Sn₄SbAsSe₂ [P2/m, no. 10], 119Sn Mössbauer spectrum; r2SCAN+rVV10; average isomer shift relative to CaSnO₃ or SnO₂ 2.99 mm/s
AgSn₂SbTe₄ [P2/m, no. 10], 119Sn Mössbauer spectrum; r2SCAN+rVV10; average isomer shift relative to CaSnO₃ or SnO₂ 3.29 mm/s
Sn₅F₁₂ [P2₁/c, no. 14], 119Sn Mössbauer spectrum; r²SCAN; average isomer shift relative to CaSnO₃ or SnO₂ 2.94 mm/s
Co3Sn2 [Pnma], 119Sn Mössbauer spectrum; r²SCAN; average isomer shift relative to CaSnO₃ or SnO₂ 1.64 mm/s